{"compound": "Ba₂ZnO₂F₂", "space_group": "No. 139", "method": "HSE06", "computed smallest direct band-gap energy Eg,dir [eV]": 4.12, "computed band gap including spin-orbit coupling [eV]": 2.98}
{"compound": "NaLi₂AlF₆", "space_group": "No. 146", "method": "r2SCAN", "computed smallest direct band-gap energy Eg,dir [eV]": 8.94}
{"compound": "FeB2O4", "space_group": "P-1", "method": "HSE06", "computed smallest direct band-gap energy Eg,dir [eV]": 4.00}
{"compound": "Ba₂BN₂Cl", "space_group": "No. 166", "method": "HSE06", "computed smallest direct band-gap energy Eg,dir [eV]": 4.02, "computed band gap including spin-orbit coupling [eV]": 3.33}
{"compound": "NiAl2S4", "space_group": "P4122", "method": "HSE06", "computed smallest direct band-gap energy Eg,dir [eV]": 2.82}
{"compound": "C₂₀H₂₂CuO₄", "space_group": "No. 2", "method": "HSE06", "computed smallest direct band-gap energy Eg,dir [eV]": 3.05}
{"compound": "RbKCl₆", "space_group": "No. 10", "method": "HSE06", "computed smallest direct band-gap energy Eg,dir [eV]": 3.77, "computed band gap including spin-orbit coupling [eV]": 3.70}
{"compound": "Cs₂AgNdI₆", "space_group": "No. 164", "method": "HSE06", "remark": "4f levels left out", "computed smallest direct band-gap energy Eg,dir [eV]": 3.32, "computed band gap including spin-orbit coupling [eV]": 3.13, "computed lowest direct bandgap including spin-orbit interaction [eV]": 3.18}
{"compound": "C₇H₇ClN₄", "space_group": "No. 14", "method": "HSE06", "computed smallest direct band-gap energy Eg,dir [eV]": 5.25, "computed band gap including spin-orbit coupling [eV]": 5.19}
{"compound": "RbMnVO4", "space_group": "P63", "method": "HSE06", "computed smallest direct band-gap energy Eg,dir [eV]": 3.77}
{"compound": "NaLiMoCl₆", "space_group": "No. 163", "method": "r2SCAN+U", "computed smallest direct band-gap energy Eg,dir [eV]": 1.20}
{"compound": "Sc₂Te₃", "space_group": "No. 163", "method": "HSE06", "computed smallest direct band-gap energy Eg,dir [eV]": 1.04, "computed band gap including spin-orbit coupling [eV]": 0.54, "computed lowest direct bandgap including spin-orbit interaction [eV]": 0.70}